{"formula": "ScWN3", "sg": "Pmc2_1, orthorhombic", "xc": "PBEsol", "harmonic average of the effective mass of holes over crystal directions [m₀]": 0.814, "Voigt–Reuss–Hill shear modulus [GPa]": 69.42, "Young's modulus (Voigt–Reuss–Hill average) [GPa]": 185.4, "median optical transition energy [eV]": 4.515, "Poisson's ratio from the Hill-averaged bulk and shear moduli": 0.335}
{"formula": "SnSi4O9", "sg": "C2, monoclinic", "case": "under 6 GPa pressure", "xc": "MGGAC", "remark": "doubtful", "harmonic average of the effective mass of holes over crystal directions [m₀]": 2.351}
{"formula": "RbBrCl2", "sg": "R-3m, rhombohedral", "case": "+2% (0001) biaxial strain, out-of-plane dimension fixed", "xc": "LDA", "remark": "doubtful", "harmonic average of the effective mass of holes over crystal directions [m₀]": 2.358}
{"formula": "PbH3Br", "sg": "Cmc2_1, orthorhombic", "case": "under 2.5 GPa pressure", "xc": "rev-vdW-DF2", "remark": "doubtful", "harmonic average of the effective mass of holes over crystal directions [m₀]": 0.865}
{"formula": "RuO4", "sg": "C2/c, monoclinic", "case": "biaxially strained by +2% in the (001) plane", "xc": "r2SCAN+D3(BJ)", "remark": "doubtful", "harmonic average of the effective mass of holes over crystal directions [m₀]": 2.620}
{"formula": "Y2ScInN4", "sg": "Cmmm", "xc": "r2SCAN", "harmonic average of the effective mass of holes over crystal directions [m₀]": 0.420, "Voigt–Reuss–Hill shear modulus [GPa]": 119.0, "Young's modulus (Voigt–Reuss–Hill average) [GPa]": 291.9, "Poisson's ratio from the Hill-averaged bulk and shear moduli": 0.227, "polycrystalline longitudinal sound velocity [km s⁻¹]": 7.446}
{"formula": "ordered CuIn0.5Al0.5O2", "sg": "P2/m, monoclinic", "case": "biaxially strained by +0.5% in the (100) plane", "xc": "PBEsol+U", "remark": "doubtful", "harmonic average of the effective mass of holes over crystal directions [m₀]": 2.442}
{"formula": "ordered Ga0.375Al0.625P0.125As0.875", "sg": "R3m, rhombohedral", "xc": "MVS", "harmonic average of the effective mass of holes over crystal directions [m₀]": 0.345}
{"formula": "C10H18Br2Sb4Te2Sn", "sg": "P-1, triclinic", "xc": "LDA", "harmonic average of the effective mass of holes over crystal directions [m₀]": 1.301}
{"formula": "Ag2MgSiO4", "sg": "I-4", "case": "at 2 GPa", "xc": "optB88-vdW", "remark": "doubtful", "harmonic average of the effective mass of holes over crystal directions [m₀]": 2.398}
{"formula": "C10H7Sb3", "sg": "P-1, triclinic", "xc": "r2SCAN+D3(BJ)", "remark": "doubtful", "harmonic average of the effective mass of holes over crystal directions [m₀]": 0.700}
{"formula": "ScAsO3", "sg": "R3m", "xc": "r2SCAN", "harmonic average of the effective mass of holes over crystal directions [m₀]": 1.859, "Voigt–Reuss–Hill shear modulus [GPa]": 32.53, "Young's modulus (Voigt–Reuss–Hill average) [GPa]": 87.44, "elastic stiffness constant C11 [GPa]": 189.2, "elastic stiffness constant C12 [GPa]": 108.7}